- InGaZnO4 (amorphous, low density, 5.24 g/cm³), O atom (bonded to 1 In, 2 Ga and 1 Zn; 3.50 Å from the defect) at an O vacancy holding one H (charge +1; as H on metal; the missing O was bonded to 2 In and 1 Zn; nearest metals In at 2.0 Å, In at 2.1 Å, Zn at 2.2 Å, Zn at 3.1 Å and Ga at 3.2 Å): DFT-r2SCAN (remark: not checked against measurements; a learned potential made the glass; without the cell's charged background, about 0.2 eV higher per unit of positive charge; with the core hole its sign may differ) initial-state O 1s core-level shift (CLS) from the mean O binding energy in the defect-free film -0.21 eV, initial-state O 1s core-level binding energy shift relative to the same atom in the defect-free structure -0.01 eV